DFT results

| compound | system | method | remark | saddle-point energy relative to the isolated neutral passivated site and a hole at the top of the Si$_{0.75}$Ge$_{0.25}$ valence band [eV] |
|---|---|---|---|---|
| a Si dangling bond (backed by one Ge, one O and one Si) near the interface of HfO2/SiO2 on Si0.75Ge0.25(001) strained to Si | 0.6 Å into the Si0.75Ge0.25 from interface 1, the upper (001) face of Si0.75Ge0.25 against SiO2, total charge +1, reaction: Si-H → H in one of that atom's back bonds | HISS | one path at one site in one model; the same calculation in HSE06 missed its lab check | 2.10 |